## BaSr4CaO6 (barium strontium calcium oxide) (space group No. 12)
a calculation of effective masses (r2SCAN on HSE06's structure, without spin-orbit coupling) results
lowest hole effective mass in any crystal direction: 1.32 m_e
hole effective mass in the heaviest direction: 3.94 m_e
splitting between the top two valence bands at the VBM: 0.07 eV
minimum interband spacing to the next-higher band over near-edge electron states: 0.96 eV
closest approach in energy of the top valence band to the next lower band around the VBM: 0.01 eV

## beta-zirconium nitride chloride
r2SCAN+D4 results
lowest hole effective mass in any crystal direction: 1.11 m_e
hole effective mass in the heaviest direction: 1.25 m_e
splitting between the top two valence bands at the VBM: 1.61 eV
average in-plane me*: 0.54 m_e

## MgCdSn2O6 (space group Amm2)
a calculation of effective masses (r2SCAN on HSE06's structure, without spin-orbit coupling) results
lowest hole effective mass in any crystal direction: 1.44 m_e
splitting between the top two valence bands at the VBM: 0.29 eV
minimum interband spacing to the next-higher band over near-edge electron states: 3.30 eV
closest approach in energy of the top valence band to the next lower band around the VBM: 0.24 eV

## BaO (space group P63/mmc)
a calculation of effective masses (r2SCAN on HSE06's structure, without spin-orbit coupling) results
lowest hole effective mass in any crystal direction: 1.299 m_e
hole effective mass in the heaviest direction: 1.574 m_e
splitting between the top two valence bands at the VBM: 0.26 eV

## LiGeBO4 (space group No. 82)
a calculation of effective masses (r2SCAN on HSE06's structure, without spin-orbit coupling) results
lowest hole effective mass in any crystal direction: 3.99 m_e
hole effective mass in the heaviest direction: 9.95 m_e
splitting between the top two valence bands at the VBM: 0.35 eV
minimum interband spacing to the next-higher band over near-edge electron states: 2.88 eV
closest approach in energy of the top valence band to the next lower band around the VBM: 0.00 eV

## TlBO3 (space group No. 167)
a calculation of effective masses (r2SCAN on HSE06's structure, without spin-orbit coupling) results
lowest hole effective mass in any crystal direction: 1.25 m_e
hole effective mass in the heaviest direction: 2.30 m_e
splitting between the top two valence bands at the VBM: 0.81 eV
minimum interband spacing to the next-higher band over near-edge electron states: 3.29 eV
closest approach in energy of the top valence band to the next lower band around the VBM: 0.49 eV

## Na4BiInO6 (sodium bismuth indium oxide) (space group No. 5)
a calculation of effective masses (r2SCAN on HSE06's structure, without spin-orbit coupling) results
lowest hole effective mass in any crystal direction: 8.24 m_e
hole effective mass in the heaviest direction: 17.9 m_e
splitting between the top two valence bands at the VBM: 0.06 eV
minimum interband spacing to the next-higher band over near-edge electron states: 3.75 eV
closest approach in energy of the top valence band to the next lower band around the VBM: 0.00 eV

## chalcopyrite cadmium tin phosphide (space group No. 122)
a calculation of effective masses (r2SCAN on HSE06+D3's structure, without spin-orbit coupling) results
lowest hole effective mass in any crystal direction: 0.31 m_e
hole effective mass in the heaviest direction: 0.45 m_e
splitting between the top two valence bands at the VBM: 0.12 eV
minimum interband spacing to the next-higher band over near-edge electron states: 0.63 eV
closest approach in energy of the top valence band to the next lower band around the VBM: 0.06 eV
larger of the average electron and hole effective masses in r2SCAN: 0.39 m_e